First-principles data

Formula, Symmetry, Case, Method, Remark, Result
hexagonal La2O3, P-3m1, "Hf at the La position neighboring an O self-interstitial, charge state -1", DFT-r2SCAN, "such values missed their lab check, which had only other elements", "La 3d ΔBE (initial state, defective minus perfect crystal, 3-atom average at 3.2 Å from the defect center) 0.20 eV; La 3d ΔBE (initial state, defective minus perfect crystal, 2-atom average at 4.4 Å from the defect center) -0.12 eV; initial-state ΔBE(La 3d) vs. defect-free crystal (single atom at r = 4.5 Å from defect center) -0.08 eV; La 3d ΔBE (initial state, defective minus perfect crystal, 3-atom average at 5.2 Å from the defect center) -0.48 eV; initial-state ΔBE(La 3d) vs. defect-free crystal (single atom at r = 5.6 Å from defect center) -0.45 eV"
rhombohedral LaAlO3, R-3c, "Hf at the Al position neighboring N at the O position, charge state +2", DFT-r2SCAN, "such values missed their lab check, which had only other elements", "La 3d binding energy shift from the defect-free crystal in the initial-state approximation, for one atom 2.8 Å from the defect centre (lower value of 2 site types at this distance) -0.30 eV; initial-state chemical shift of the lanthanum 3d binding energy, referenced to the perfect lattice, for the atom with the higher value of 2 distinct kinds lying 2.8 Å from the centre of the defect 0.00 eV; initial-state ΔBE(Al 2p) vs. defect-free crystal (single atom at r = 2.8 Å from defect center) 0.07 eV; initial-state ΔBE(La 3d) vs. defect-free crystal (single atom at r = 3.1 Å from defect center) 0.26 eV"